V4Y3LaO16 (C222) by r2SCAN meta-GGA (remark: signs depend on the cell's orientation) -> piezoelectric strain coefficient (d14) 0.3 pC/N, piezoelectric strain coefficient (d25) -0.4 pC/N, piezoelectric strain coefficient (d36) -0.5 pC/N
Al2SrSb2O7 (R32) by r2SCAN meta-GGA (remark: signs depend on the cell's orientation) -> piezoelectric strain coefficient (d11) -2.7 pC/N, piezoelectric strain coefficient (d14) -2.3 pC/N